- 4H-SiC [P63mc], C on Si's site next to interstitial C, 4H polytype, charge -1, spin 1/2, on the quasi-cubic site of Si, about Cs symmetry, nucleus: C with 1 C at 1.54 Å and 3 Si at 1.88 to 1.99 Å, 1.54 Å from the atom with the most spin: PBEsol on HSE06 geometries isotropic ¹³C hyperfine coupling a -14.1 MHz, axial ¹³C hyperfine coupling b (A∥ = a + 2b) 2.57 MHz, net spin on the atom (in its Voronoi cell) 0.033 electrons
- cubic diamond (carbon), Li_C defect, charge -1, spin 1, about Cs symmetry, nucleus: C with 3 C at 1.47 to 1.50 Å and 1 Li at 1.71 Å, 2.84 Å from the atom with the most spin: PBEsol on HSE06 geometries isotropic ¹³C hyperfine coupling a 19.4 MHz, axial ¹³C hyperfine coupling b (A∥ = a + 2b) 13.6 MHz, net spin on the atom (in its Voronoi cell) 0.221 electrons